Computed values

According to r²SCAN with spin–orbit coupling, C9H16N2O3 (P-1) has a spin-splitting energy ΔE (VB) of 0.00 meV, a VB spin-splitting coefficient α of 0.00 eV Å, a conduction-band spin splitting of 0.00 meV and a linear spin-splitting coefficient of the conduction band of 0.00 eV Å.